{"compound": "C2F4", "space_group": "P21/c", "method": "r2SCAN+rVV10", "density [g/cc]": 2.39, "energy relative to competing phases [meV/atom]": 428, "E_coh per atom [eV atom⁻¹]": 4.40}
{"compound": "Ba3SnN", "space_group": "P63/mmc", "method": "r²SCAN", "density [g/cc]": 5.23, "energy relative to competing phases [meV/atom]": 13, "E_coh per atom [eV atom⁻¹]": 3.57, "N(EF) [per eV per atom]": 0.63}